Computed values

HSE06 on r2SCAN+rVV10 geometries gives Pca2₁ ZrO2 with 6.25% Nd on cation sites, compensated by vacancies on 1.56% of O sites (zero stress, one Zr30Nd2O63 SQS supercell, best unconstrained minimum-energy path found for switching 32 f.u.) (remark: 4f levels left out) a calculated Eg (at the transition state) of 5.10 eV.
DFT (r2SCAN) gives a Ge–C defect pair (Ge(Si)–C(i)) in Si (charge 0, Cs symmetry, local vibrational mode: the 2nd highest of 2, mainly a stretch of Si-C) a harm. freq. of 942 cm⁻¹, an ω_harm (64-site cell, 1 k-point) of 938 cm⁻¹, a harmonic vibrational wavenumber after ¹²C → ¹³C isotopic substitution of the defect's C of 914 cm⁻¹ and a harmonic frequency with one ²⁸Si atom 1.73 Å from the defect's C replaced by ³⁰Si of 935 cm⁻¹.
ωB97M-V//PBE0-D3(BJ) gives the gas-phase reaction Mg(OMe)2 → MgH(OMe) + HCHO (remark: not checked against measurements) a ΔH_rxn at 298 K of 186.4 kJ/mol, a free energy change ΔG for the reaction at 298 K, 1 bar of 145 kJ/mol, a free energy change ΔG for the reaction at 500 K, 1 bar of 113 kJ/mol and a free energy change ΔG for the reaction at 700 K, 1 bar of 80 kJ/mol.
ωB97M-V//ωB97X-D3(BJ) predicts that the gas-phase ion-pair formation e⁻ + ScCl3(SMe2) → ScCl2(SMe2)⁺ + Cl⁻ + e⁻ (remark: not checked against measurements) has a thermodynamic energy threshold E_thr at 0 K of 7.76 eV.
B2GP-PLYP-D3(BJ)//ωB97X-D3(BJ) predicts that the gas-phase ion-pair formation e⁻ + Rh(thd)(CO)2 → Rh(thd)(CO)⁻ + CO⁺ + e⁻ (thd: 2,2,6,6-tetramethyl-3,5-heptanedionato) (remark: not checked against measurements) has a thermodynamic energy threshold E_thr at 0 K of 14.64 eV.
LAK predicts that LuNiGa2 (space group Cmcm) (r2SCAN structure, axes a < c < b) has an average Fermi velocity of 6.11 ×10⁵ m/s.
ωB97M-V/SMD//B3LYP-D4 gives the first transition state in the aqueous cleavage of the Si-Si bond of SiH2(OH)-SiH2PH2 (a cluster model of phosphorus-doped silicon) by HF (3 further explicit waters, etchant at 1 mol/L, associative path; at this point: Si-F forms and H transfer) a WBI of the Si–Si bond to the leaving group of 0.94, an IAO-derived charge of the silicon center of 0.91 e, a net atomic charge of the leaving Si from IAO population analysis of 0.34 e and a Wiberg bond index of the forming Si–F bond of 0.19.
HSE06 on r2SCAN geometries predicts that Si (Fd-3m) with Pb on 1.56% of the Si sites (7.7×10²⁰ cm⁻³) (periodic array of neutral dopants, at the undoped r2SCAN lattice, no spin-orbit coupling) (remark: not checked against measurements) has an rms electron–defect scattering matrix element of the dopant multiplied by supercell volume Ω, for q = 0.58 Å⁻¹ at 0.04 eV from the conduction band edge of 25 eV Å³.
scalar-relativistic r2SCAN predicts that a pair of neutral Sr and Cd atoms in vacuum (pair energy minus the sum of the isolated-atom energies, lowest state found) (remark: not checked against measurements) has a pair potential V(r) at r = 0.7 Å of 918.6 eV, a pair potential V(r) at r = 0.8 Å of 556.0 eV, a pair potential V(r) at r = 0.9 Å of 338.7 eV, a pair potential V(r) at r = 1 Å of 212.7 eV, a pair potential V(r) at r = 1.1 Å of 138.1 eV and a pair potential V(r) at r = 1.2 Å of 92.08 eV.
HSE06 (relaxed in HSE06) predicts that an O2_i molecule in a-In-Ga-Zn-O at an In:Ga:Zn atomic ratio of 2:3:1 (avg. of sites next to voids, EC − EF = 0, ref. O2(g)) (remark: a learned potential made the glass; not checked against measurements, and a related check on crystals missed; without dispersion) has an energy required to form the defect in charge state 0 of 1.03 eV, an energy required to form the defect in charge state -1 of 0.41 eV and an energy required to form the defect in charge state -2 of -0.34 eV.
optB88-vdW//rev-vdW-DF2 predicts that adsorbed layer of B atoms on Co(0001) (lateral cell area: 0.85 nm²) (remark: not checked against measurements; at best metastable in rev-vdW-DF2; lies above a mixture of thinner and denser layers in rev-vdW-DF2; may be far too high, as forms that rebuild the surface were set aside) has an adsorbate formation energy averaged over the layer, 14.1 nm⁻², with chemical potentials set by BH3(g) and H2(g) of -0.91 eV.
HSEsol predicts that a Hf dopant on a Ge site (Hf(Ge)) in α-quartz GeO2 (ground-state configuration in each charge state) (remark: not checked against measurements) has a relaxation volume (charge state +1, electron reservoir at the VBM) of 12.7 Å3 and a V_rel (q = +1, EF = CBM) of 19.8 Å3.
ωB97M-V/SMD//B3LYP-D4 gives the second transition state in the aqueous cleavage of the Ge-O bond of Ge(OH)3-OH by H2O2 (keeping its O-O bond) (3 further explicit waters, etchant at 1 mol/L, associative path; at this point: H transfer) a Wiberg bond order between the central Ge and the leaving O of 0.51, an IAO-derived charge of the germanium center of 1.73 e and a net atomic charge of the leaving O from IAO population analysis of -0.78 e.
DFT (r2SCAN) gives an O atom (bonded to 1 In, 1 Ga and 2 Zn; 2.82 Å from the defect) at interstitial H (charge -1; as a hydroxyl; nearest metals Ga at 2.4 Å, Ga at 2.5 Å, Zn at 2.5 Å, Zn at 2.7 Å and In at 2.9 Å) in InGaZnO4 (amorphous, low density, 5.53 g/cm³) (remark: not checked against measurements; a learned potential made the glass; metals trap two of the electrons, and in HSE06 such forms are almost never as stable as charge +1; includes a lasting rearrangement of the glass; without the cell's charged background, about 0.2 eV higher per unit of positive charge; with the core hole its sign may differ) an initial-state contribution to the O 1s binding energy shift from the average over O atoms in the defect-free film of 0.09 eV and an initial-state ΔBE(O 1s) vs. the same atom without the defect of 0.33 eV.
r2SCAN+rVV10 gives the reaction Hacac → acac* + H* (by O-H scission; Hacac = acetylacetone (enol)) on hydroxylated monoclinic ZrO2(-111), with 4.5 bridging OH per nm² (1.33 nm² cell) a Bader partial charge on the reacting Zr atom in the transition-state structure of 2.69 e and a Bader partial charge on the reacting H atom in the transition-state structure of 0.65 e.
PBE0-D3(BJ)//ωB97X-D3(BJ) gives the gas-phase dissociative ionization e⁻ + Nb(O)Me3 → Nb(O)Me2 + CH3⁺ + 2 e⁻ (remark: not checked against measurements) a thermodynamic energy threshold E_thr at 0 K of 13.03 eV.
DFT (r2SCAN) gives an O atom (bonded to 2 In and 1 Zn; to 2 In and 2 Zn without the defect; 3.86 Å from the defect) at interstitial H (charge -1; as a hydroxyl; nearest metals Zn at 2.5 Å, Zn at 2.6 Å, Zn at 2.7 Å, In at 2.8 Å and Zn at 3.0 Å) in a-In-Zn-O (cation ratio In:Zn = 1:1) (remark: not checked against measurements; a learned potential made the glass; it may ionize in a larger cell; metals trap two of the electrons, and in HSE06 such forms are almost never as stable as charge +1; includes a lasting rearrangement of the glass; without the cell's charged background, about 0.2 eV higher per unit of positive charge; with the core hole its sign may differ) an initial-state contribution to the O 1s binding energy shift from the average over O atoms in the defect-free film of -0.54 eV and an initial-state ΔBE(O 1s) vs. the same atom without the defect of -0.24 eV.
hybrid DFT (HSE06) gives an unsaturated bond on a Si atom bonded to three O atoms, close to the interface of SiO2 on Si(111) (4.8 Å into the amorphous SiO2 from interface 2, total charge 0, reaction: Si• + H2 → Si-H + H) (remark: one path at one site in one model; this method missed its lab check) an energy of the reaction-path starting point relative to the neutral dangling bond and H2 at infinite separation of 0.18 eV, an apparent activation energy relative to the separated neutral dangling bond and gas-phase H2 of 0.54 eV, an EFS − E(DB⁰) − E(H2, gas) of 0.31 eV and a ΔE_rxn (separated reactants → separated products) of 0.26 eV.
r2SCAN + Landauer transport predicts that fcc Rh Σ5 (210)[001] symmetric tilt grain boundary with B segregant (interstitially segregated, 6.19 solute atoms per square nanometre) (remark: this method missed its lab check on pure metals' clean boundaries; the solute changed the boundary's structure; may not be converged) has a change in specific resistance relative to the clean grain boundary of 0.071 fΩ m², a specific resistance of 0.380 fΩ m², an electron reflection coefficient R (mean) of 47.3 % and a Landauer conductance per unit area of 1.243 ×10¹⁵ S/m².
CCSD(T)//ωB97X-D3(BJ) predicts that the gas-phase formation of VH(O)Cl2 and BH2Cl from VOCl3 and BH3 via ligand exchange (remark: not checked against measurements; its basis overbinds saddles with such heavy atoms, so the barrier is probably too low) has an enthalpy of the singlet transition state for step 2 of 2 relative to the separated reactants at 298 K of -16.4 kJ/mol.
DFT (r2SCAN) gives the Σ59 (553)[1-10] symmetric tilt grain boundary in CsCl-type NiAl (remark: not checked against measurements) a grain-boundary energy γGB of 1.108 J m-2 and an area-normalised excess volume of 0.37 Å.
HSE06-D3(BJ)//r2SCAN+rVV10 gives the reaction O-H* + Hf(MeCp)2Me2 → O-Hf(MeCp)2Me* + CH4 (Hf(MeCp)2Me2 = dimethylbis(methylcyclopentadienyl)hafnium) on amorphous HfO2 surface with an OH density of 6.7 nm⁻² (slab cell with a surface area of 1.19 nm²) (remark: r2SCAN+rVV10 missed its lab check on barriers; a higher saddle may lie on the way; an approximate top, which may be no true saddle; crowded by its periodic images; one patch of a glass that a learned potential made) a reaction barrier from the adsorbed state of 1.08 eV.
DFT (r2SCAN) gives a N–Na defect pair (N(O)–Na(i)) in alpha-quartz SiO2 (q = 0) a Bader charge of one Si atom 2.0 Å from the defect center of 3.21 e, a Bader charge of one O atom 2.2 Å from the defect center of -1.65 e, a Bader charge of one Si atom 2.3 Å from the defect center of 3.21 e, a Bader charge of one O atom 2.8 Å from the defect center of -1.64 e, a 3-atom average of the O net atomic charge (Bader) at 2.9 Å from the defect center of -1.64 e and a Bader charge of one O atom 3.1 Å from the defect center of -1.63 e.
HSE06 (relaxed in HSE06) predicts that the O-site F dopant in amorphous InGaZnO (In/Ga/Zn = 5/1/6) (nearest neighbors of the original O atom: Zn (1.99 Å), In (2.05 Å), Zn (2.12 Å), In (2.31 Å)) (remark: a learned potential made the glass; not checked against measurements; one site in one model; includes a lasting rearrangement of the glass) has an E_CBM - E(1+/1-) of -1.19 eV.